Crystal, Symmetry, Case, Theory, Remark, Result
In6Pd, P4/mmm, -, AM05, -, "near-Fermi-level density of states (DOS, window half-width ≈ 0.4 eV) 0.451 states/eV per atom"
MgSnAt4, -, "neutral At vacancy (next to 1 Mg and 2 Sn) in a sheet, 36-atom cell", DFT-r2SCAN, -, electron affinity 3.96 eV
NbSrO3(100) slab, Pnma, film 11.3 angstroms in thickness, r2SCAN+rVV10, -, "near-Fermi-level density of states (DOS, window half-width ≈ 0.2 eV) 0.407 states/eV per atom"
SnLa3Sb2(100) slab, Immm, film 9.0 angstroms in thickness, DFT-PBEsol, -, work function 3.63 eV
AlCdZnAgS4, I-4, -, DFT-r2SCAN, -, polycrystalline shear wave velocity 2.345 km s⁻¹; Debye temperature from elastic constants 281.4 K
Ca2V2O7, C2/m, -, DFT-PBEsol, doubtful, orientationally averaged effective hole mass (harmonic average) 3.854 m_0
AlBi2LaO6, R3, -, rev-vdW-DF2, -, computed largest gap near EF 2.848 eV; computed gap between the highest occupied and lowest unoccupied levels 2.848 eV
La3Zn2CdGa9, F222, -, DFT-r2SCAN, -, E_form -0.57 eV per atom
Al2NiTa(110) slab, P4/mmm, film 6.0 angstroms in thickness, DFT-HSE06, doubtful: it includes the strain energy of another functional's geometry, E_surf 2.13 J/m²
Au2Pt(0001) slab, P-3m1, film 14.1 angstroms in thickness, DFT-PBEsol, doubtful, work function 5.47 eV
Al2Au3, Pnma, -, PET-OMat-S (machine-learned potential), -, average volume per atom 18.2 Å^3/atom
W2YLiO8, P2/c, -, DD-r2SCANH, -, computed largest gap near EF 6.239 eV; computed gap between the highest occupied and lowest unoccupied levels 6.239 eV
AlBNP, Pmc2_1, "Ga_B center, 1 in every 8 substituted", DFT-r2SCAN, -, substitution energy 0.22 eV
ZnCu8La3, P3m1, "neutral V_La center (next to 12 Cu and 4 La), 36-site supercell, all Δμ = 0 relative to the elemental phases", DFT-PBEsol, -, energy of formation 0.88 eV
Mg25Mn2Se27, I-4m2, middle pair, DFT-HSE06, -, shortest Mn–Mn distance 5.953 Å
CsGaP, Immm, "Si substituting for P, 1 in 10", DFT-HSE06, doubtful: it includes the strain energy of another functional's geometry, substitution energy 2.03 eV
CdHg2ZnTe4, R3m, "neutral Hg-on-Te antisite (next to 3 Cd and 1 Hg), 32-atom cell, from the pure elements", DFT (LDA), doubtful: it includes the strain energy of another functional's geometry, energy of formation 2.80 eV
Hg2MgS3, Cmc2_1, -, DFT-r2SCAN, -, bulk modulus B 59 GPa
Y2SiS(101) slab, I4_1/amd, film 10.1 angstroms in thickness, MS-PBEl, doubtful: it includes the strain energy of another functional's geometry, E_surf 1.19 J/m²
SnSi5, P3m1, "neutral Si-on-Sn antisite (site 1 of 2), 36-atom cell, Sn-rich", DFT-PBEsol, -, energy of formation -0.79 eV
Ga8ZnNi6, R-3, "neutral Ga_i center, 30-atom host supercell", SCAN+rVV10, -, "near-Fermi-level density of states (DOS, window half-width ≈ 0.4 eV) 0.268 states/eV per atom"
Al3GaGe2O10, Pnn2, -, DFT-r2SCAN, -, E_form -2.59 eV per atom
SnGe2Si4, P1, -, DFT-r2SCAN, -, unit cell dimension a 3.980 Å; unit-cell parameter b 6.924 Å; lattice parameter c 12.04 Å
Zr4CN3, P4/mmm, -, DFT-PBEsol, -, "near-Fermi-level density of states (DOS, window half-width ≈ 0.2 eV) 0.298 states/eV per atom"
In3PdRh2Mg3, P-62m, "Ag_Rh center, 1 in every 6 substituted", DFT-r2SCAN, -, "unit cell dimension a 7.661 Å; lattice parameter c 3.179 Å; doped-site bond distance d_avg, averaged over the 11 nearest neighbours 2.954 Å; per-atom volume change ΔV/V0 1.516 %"
BiCuCa, F-43m, -, PET-MAD-S 1.6 (machine-learned potential), -, E_form -0.57 eV per atom
Ra2YMoO6, Fm-3m, "neutral O vacancy, 30-atom cell", DFT-r2SCAN, -, "near-Fermi-level density of states (DOS, window half-width ≈ 0.4 eV) 0.524 states/eV per atom"
Pa3As4, I-43d, "neutral V_As center, 28-atom host supercell", rMS-RPBEl, -, "near-Fermi-level density of states (DOS, window half-width ≈ 0.4 eV) 1.714 states/eV per atom"
CuYP(11-20) slab, P-6m2, film 7.8 angstroms in thickness, DFT-r2SCAN, -, work function 3.86 eV
MgAgInSe2S, Cm, -, DFT (LDA), doubtful: it includes the strain energy of another functional's geometry, ΔH_mix relative to MgAgInSe3 (Cm) and MgAgInS3 (Cm) 11.67 meV/atom
AlRu4Ta2Ti(110) slab, P4/mmm, film 10.9 angstroms in thickness, PET-MAD-S 1.6 (machine-learned potential), -, E_surf 2.54 J/m²
Mo6PtAl, P-4m2, "neutral Mo-on-Pt antisite, 32-atom cell", rVV10, -, "near-Fermi-level density of states (DOS, window half-width ≈ 0.4 eV) 0.723 states/eV per atom"